Computed values

At the r2SCAN level, an O atom (bonded to 1 In and 2 Ga; 3.07 Å from the defect) at an O vacancy holding two H (charge 0; as two H on metals; the missing O was bonded to 2 Ga and 1 Zn; nearest metals Ga at 1.7 Å, Ga at 1.9 Å, Zn at 2.0 Å, Zn at 3.8 Å and In at 3.9 Å) in amorphous-phase InGaZnO4 (remark: such values missed their lab check; a learned potential made the glass) shows a nuclear quadrupole coupling constant C_Q of ¹⁷O of 5.72 MHz and an asymmetry parameter of the nuclear quadrupole interaction of 0.50. At the harmonic transition-state theory on optB88-vdW//rev-vdW-DF2 level, the reaction CO* → C* + O* on Ni(111) (remark: the same calculation in rev-vdW-DF2 missed its lab check on barriers) shows a lg(k_fwd/s⁻¹) at 200 °C of -17.5, a lg(k_fwd/s⁻¹) at 300 °C of -12.4, a lg(k_fwd/s⁻¹) at 400 °C of -8.7, a log10(k_rev/s⁻¹) at 300 °C, per site at unit coverages of -1.0 and a log10 of the reactive sticking coefficient at 300 °C of -11.9. According to rev-vdW-DF2, the elementary step SiCl2F* → SiClF* + Cl* on Si-terminated MoSi2(10-11) (hexagonal phase) (remark: not checked against measurements) has a ΔE of reaction with adsorbates at infinite separation of -0.66 eV. At the scalar-relativistic MP2 level, an isolated V⁰–Kr⁰ atom pair (lowest state found, referenced to the free atoms) (remark: not checked against measurements) shows an E_int at R = 1.6 Å of 11.70 eV, an E_int at R = 1.8 Å of 5.446 eV, an E_int at R = 2 Å of 2.406 eV, an E_int at R = 2.2 Å of 1.006 eV, an E_int at R = 2.4 Å of 0.400 eV and an E_int at R = 2.6 Å of 0.155 eV.